DFT results

SCAN gives ordered Si0.5Ge0.5O2 [C2221] (remark: doubtful: it includes the strain energy of another functional's geometry) a ΔE_mix vs. P41212 SiO2 and P41212 GeO2 of 13.36 meV per atom. PBE predicts that the (11-20) surface plane of ordered HgS0.2Se0.4Te0.4 [R3m] (thickness t = 8.8 Å) (remark: doubtful: it includes the strain energy of another functional's geometry) has a surface energy per unit area of 0.05 J m-2. EAM (force field) predicts that PdCoFe14 [Pm-3m] has a polycrystalline shear wave velocity of 3.043 km s⁻¹ and a Debye temperature from elastic wave velocities of 444.8 K. HSE06 predicts that NiRbKO2 [Cmcm] has a calculated band-gap energy of 3.79 eV.